a single W adatom on Rh(111) under 1.5% of biaxial compression by transition-state theory on RPBE with PBEsol's prefactor (remark: not checked against measurements) -> per-path rate constant for hopping in the lowest-barrier direction at 25 °C 270000 s⁻¹, per-path rate constant for hopping in the lowest-barrier direction at 100 °C 6.9e+06 s⁻¹, per-path rate constant for hopping in the lowest-barrier direction at 250 °C 2.8e+08 s⁻¹, per-path rate constant for hopping in the lowest-barrier direction at 400 °C 2.2e+09 s⁻¹
amorphous InGaZnO4, reaction Zn-O + H2S → Zn-SH + H-O of one molecule with one Zn-O bond, mean over 3 typical bonds by PBE0-D3(BJ) on r2SCAN+rVV10 geometries (remark: the same calculation in r2SCAN+rVV10 missed its lab check on reaction energies; a learned potential made the glass; the search is unsure in glasses with a metal; many such bonds gave no path; at some sites it includes a lasting rearrangement of the glass) -> net reaction energy E$_{rxn}$ (reference: molecule in vacuum and empty glass matrix, negative values favorable) 1.42 eV